Computed values

[r2SCAN] Ba₆PdAu [R-3]: net magnetization = 0.07 Bohr magnetons per atom
[r2SCAN] Sc₂VFe₃ [P6₃/mmc]: net magnetization = 0.44 Bohr magnetons per atom
[r2SCAN+rVV10] Eu3Ga2As4 [C2/c]: net magnetization = 2.33 Bohr magnetons per atom
[r2SCAN] SrCoGe [Pnma]: net magnetization = 0.00 Bohr magnetons per atom
[r2SCAN+U] MnVO(PO₄) [P-1]: net magnetization = 0.00 Bohr magnetons per atom
[r2SCAN] Ti2Co7 [Fmmm]: net magnetization = 1.05 Bohr magnetons per atom
[r2SCAN] Ca₂La₃Mg₃ [Immm]: net magnetization = 0.08 Bohr magnetons per atom
[r2SCAN] Mn₈N [P4₂/mnm]: net magnetization = 0.00 Bohr magnetons per atom
[r2SCAN] AgMnS₂ [P6₃/mmc]: net magnetization = 0.00 Bohr magnetons per atom
[r2SCAN] MnRh₂Ir [I4/mmm]: net magnetization = 0.00 Bohr magnetons per atom
[r2SCAN] Ir₂NiGa [Fm-3m]: net magnetization = 0.49 Bohr magnetons per atom
[r2SCAN] Y2NiSb [Pnma]: net magnetization = 0.14 Bohr magnetons per atom
[r2SCAN] MnPdGa₂ [P4/mmm]: net magnetization = 0.00 Bohr magnetons per atom
[r2SCAN] V4GaPN2 [P-6m2]: net magnetization = 0.00 Bohr magnetons per atom
[r2SCAN+rVV10] MnTaTe₅ [Cmcm]: net magnetization = 0.00 Bohr magnetons per atom
[r2SCAN] Sc5Sn2Sb2 [Cmce]: net magnetization = 0.13 Bohr magnetons per atom
[r2SCAN+U] Li₂NiP₄O₁₂ [Cc]: net magnetization = 0.11 Bohr magnetons per atom
[r2SCAN] Ag₄Ir₆O₁₉ [Imm2]: net magnetization = 0.00 Bohr magnetons per atom
[r2SCAN] Na2Ba4Ru2O11 [Amm2]: net magnetization = 0.00 Bohr magnetons per atom
[r2SCAN] TiV₂Ni [P4mm]: net magnetization = 0.00 Bohr magnetons per atom
[r2SCAN] BeMnSe₂ [I-42d]: net magnetization = 0.00 Bohr magnetons per atom
[r2SCAN] Na6(PF6)F6 [P-1]: net magnetization = 0.00 Bohr magnetons per atom
[r2SCAN+rVV10] NaFeS₂ [C2/m]: net magnetization = 0.00 Bohr magnetons per atom
[r2SCAN] Sc₄CP₂ [Pbam]: net magnetization = 0.17 Bohr magnetons per atom